Computed values

Al2 As3 Ga1 (P3m1) (+2.4% biaxial strain in the (0001) plane) was studied in PET-MAD-S 1.6+D3(BJ) (machine-learned potential), where its lowest optical phonon at the zone centre (negative if imaginary) equals 62.90 cm⁻¹.
Within PET-OMat-S (machine-learned potential), Li1 Mg1 Sn1 (F-43m) is found to have a lowest optical phonon at the zone centre (negative if imaginary) of 158.3 cm⁻¹.
LiScF4 (R-3m) was studied in SevenNet-l3i5 (machine-learned potential), where its lowest optical phonon at the zone centre (negative if imaginary) equals -140.1 cm⁻¹.
Within PBE, SZO (I4/mcm) (on the lattice of SrTiO3) is found to have a lowest optical phonon at the zone centre (negative if imaginary) of -134.4 cm⁻¹.
h-MgO (P63/mmc) (at 12 GPa) was studied in LDA, where its lowest optical phonon at the zone centre (negative if imaginary) equals 302.7 cm⁻¹.
Within LDA, Nb1 Ni1 Si1 (F-43m) (at 6 GPa) is found to have a lowest optical phonon at the zone centre (negative if imaginary) of 280.4 cm⁻¹.
Within PBE+D3, mercuric telluride (P3_221) (+0.75% biaxial strain in the (0001) plane) is found to have a lowest optical phonon at the zone centre (negative if imaginary) of 37.47 cm⁻¹.
Al3 As2 In1 Sb2 (Amm2) was studied in MACE-MPA-0 (machine-learned potential), where its lowest optical phonon at the zone centre (negative if imaginary) equals 44.91 cm⁻¹.
AlBNAs (R3m) (-1.5% biaxial strain in the (0001) plane) was studied in PBE, where its lowest optical phonon at the zone centre (negative if imaginary) equals 157.1 cm⁻¹.
Within PBEsol, Ag1 Al1 Ca1 Li1 (F-43m) (at 2.5 GPa) is found to have a lowest optical phonon at the zone centre (negative if imaginary) of 126.7 cm⁻¹.
Within PET-MAD-S 1.6+D3(BJ) (machine-learned potential), CdPtH6 (R-3m) is found to have a lowest optical phonon at the zone centre (negative if imaginary) of -99.83 cm⁻¹.
Within SevenNet-0 (machine-learned potential), a sheet of ZrSSe (+1% biaxial strain in its plane) is found to have a lowest optical phonon at the zone centre (negative if imaginary) of 115.9 cm⁻¹.
BAs (P63/mmc) (-1.5% biaxial strain in the (0001) plane) was studied in r2SCAN+rVV10, where its lowest optical phonon at the zone centre (negative if imaginary) equals 27.01 cm⁻¹.
Within PBEsol, Ge1 Si3 (P2/m) (+1.6% biaxial strain in the (001) plane) is found to have a lowest optical phonon at the zone centre (negative if imaginary) of 73.62 cm⁻¹.
Within r2SCAN, hcp titanium is found to have a lowest optical phonon at the zone centre (negative if imaginary) of 149.6 cm⁻¹.
Within PBE, Ga2 N1 P1 (P-4m2) (-2.4% uniaxial strain along [100]) is found to have a lowest optical phonon at the zone centre (negative if imaginary) of 125.5 cm⁻¹.
Within MACE-MPA-0 (machine-learned potential), Cd1 Mg1 O4 Zn2 (Pm) is found to have a lowest optical phonon at the zone centre (negative if imaginary) of 46.97 cm⁻¹.
ZB indium(III) phosphide (-3% uniaxial strain along [110], other dimensions held) was studied in GFN1-xTB (tight binding), where its lowest optical phonon at the zone centre (negative if imaginary) equals 348.2 cm⁻¹.
Within SevenNet-l3i5 (machine-learned potential), La2RuBiO6 (Fm-3m) is found to have a lowest optical phonon at the zone centre (negative if imaginary) of -277.9 cm⁻¹.
Within EAM (force field), Ta2 W1 (P-3m1) is found to have a lowest optical phonon at the zone centre (negative if imaginary) of 98.50 cm⁻¹.
Within PBEsol, Ru1 Si2 (Fm-3m) (on the lattice of CoSi2) is found to have a lowest optical phonon at the zone centre (negative if imaginary) of 392.2 cm⁻¹.
Au1 Fe1 Pd6 (P4/mmm) was studied in EAM (force field), where its lowest optical phonon at the zone centre (negative if imaginary) equals 86.84 cm⁻¹.
Within PET-OMat-S (machine-learned potential), wurtzite indium(III) antimonide (P6_3mc) (+2.4% uniaxial strain along [1-100]) is found to have a lowest optical phonon at the zone centre (negative if imaginary) of 31.85 cm⁻¹.
Au1 In1 Pd1 Sb1 (F-43m) was studied in PET-OMat-S (machine-learned potential), where its lowest optical phonon at the zone centre (negative if imaginary) equals -30.89 cm⁻¹.
Within PBE, PbCdSSe (R3m) is found to have a lowest optical phonon at the zone centre (negative if imaginary) of 28.73 cm⁻¹.
Within PBEsol, Ba2TiSnO6 (Amm2) (+2.4% uniaxial strain along [100]) is found to have a lowest optical phonon at the zone centre (negative if imaginary) of 93.20 cm⁻¹, a mean electronic relative permittivity of 5.196 and a long-wavelength refractive index (mean over directions) of 2.280.
B2 Cd1 O6 Zr1 (R-3) was studied in MACE-MPA-0 (machine-learned potential), where its lowest optical phonon at the zone centre (negative if imaginary) equals 119.6 cm⁻¹.
AlB2-type TaB2 (P6/mmm) was studied in PBE, where its lowest optical phonon at the zone centre (negative if imaginary) equals 403.8 cm⁻¹.
Within LDA, ditantalum silicide (I4/mcm) (+2% biaxial strain in the (100) plane) is found to have a lowest optical phonon at the zone centre (negative if imaginary) of 97.74 cm⁻¹.
Ge1 O8 Si2 Sn1 (Pmmm) was studied in PBE, where its lowest optical phonon at the zone centre (negative if imaginary) equals -35.30 cm⁻¹ and its mean electronic relative permittivity equals 4.061.
Within MACE-MPA-0 (machine-learned potential), Ga2 Ge1 O7 Si1 (Cm) is found to have a lowest optical phonon at the zone centre (negative if imaginary) of -34.74 cm⁻¹.
Within PBEsol, Si2 Ti1 V1 (Cmmm) is found to have a lowest optical phonon at the zone centre (negative if imaginary) of 77.12 cm⁻¹.